First-principles data

We ran r2SCAN on hafnium zirconium nitride (Hf$_2$Zr$_3$N$_4$) [No. 12] and found that its lowest principal value of ρ$_e$-ph at room temperature from the r2SCAN functional is 35.43 uOhm cm, its r2SCAN electrical resistivity anisotropy ratio (max/min) is 1.49, its electrical resistivity due to phonon scattering at 77 K, calculated with Ziman's formula and the r2SCAN functional is 5.02 uOhm cm, its temperature coefficient of resistivity (TCR) due to electron-phonon scattering at room temperature, calculated with r2SCAN is 0.418 % per K, its Drude relaxation time at room temperature (r2SCAN) is 6.2 fs and its ħω_p (r²SCAN) is 4.26 eV.
We ran r2SCAN on HgCdO2 [C2/m] and found that its bulk modulus is 57 GPa.